DFT results

[r2SCAN meta-GGA] 2H-AlN, (10-10) face, d_slab = 10.8 Å: average nearest-neighbour interatomic distance = 1.834 Å, slab thickness between the outermost nuclei = 8.860 Å, minimum interatomic distance = 1.760 Å
[DFT (PBEsol)] ThCr2Si2-type SrCo2P2 (space group I4/mmm), (101) surface, 3.5 Å film: average nearest-neighbour interatomic distance = 2.315 Å, slab thickness between the outermost nuclei = 2.404 Å, minimum interatomic distance = 2.128 Å
[DFT (PBE)] NiAl, (11-20)-oriented slab, around 8 Å thick, {110} surface in the parent cubic setting, substitutional Ga on the outermost Al sites: average nearest-neighbour interatomic distance = 2.459 Å, z_max − z_min of the atomic positions = 7.044 Å, distance from a substituted site to the nearest host atom in the film = 2.533 Å
[DFT (PBEsol)] NaCl-type CeS, (110) face, d_slab = 5.9 Å: average nearest-neighbour interatomic distance = 2.740 Å, slab thickness between the outermost nuclei = 4.060 Å, minimum interatomic distance = 2.675 Å
[r2SCAN meta-GGA] SrTe, (001) film, about 13 Å thick, with Ca for the outermost Sr: average nearest-neighbour interatomic distance = 3.222 Å, z_max − z_min of the atomic positions = 10.06 Å, distance from a substituted site to the nearest host atom in the film = 3.129 Å
[DFT (PBEsol)] rock-salt KCl, (001) face, d_slab = 6.2 Å (remark: doubtful): average nearest-neighbour interatomic distance = 3.085 Å, minimum interatomic distance = 3.085 Å
[DFT (PBEsol)] tetragonal CrB (space group I4_1/amd), (110) face, d_slab = 5.1 Å (remark: doubtful): average nearest-neighbour interatomic distance = 1.923 Å, slab thickness between the outermost nuclei = 4.128 Å, minimum interatomic distance = 1.736 Å
[DFT (PBEsol)] 3C-Ag, (111) face, d_slab = 18.7 Å: average nearest-neighbour interatomic distance = 2.852 Å, slab thickness between the outermost nuclei = 16.28 Å, minimum interatomic distance = 2.850 Å
[DFT (PBE)] Li2Mg (space group Cmcm), (100) face, d_slab = 4.9 Å: average nearest-neighbour interatomic distance = 3.007 Å, slab thickness between the outermost nuclei = 3.459 Å, minimum interatomic distance = 3.007 Å
[DFT-LDA] Sr2CuO4 (space group I4/mmm), (001) face, d_slab = 6.0 Å: average nearest-neighbour interatomic distance = 2.080 Å, slab thickness between the outermost nuclei = 3.795 Å, minimum interatomic distance = 1.896 Å
[DFT (PBEsol)] CoNiGe2 (space group Pmn2_1), (010) face, d_slab = 10.5 Å: average nearest-neighbour interatomic distance = 2.333 Å, slab thickness between the outermost nuclei = 9.756 Å, minimum interatomic distance = 2.322 Å
[DFT (PBE)] Fe2CoPd (space group P4/mmm), (110) face, d_slab = 7.8 Å: average nearest-neighbour interatomic distance = 2.458 Å, slab thickness between the outermost nuclei = 5.902 Å, minimum interatomic distance = 2.377 Å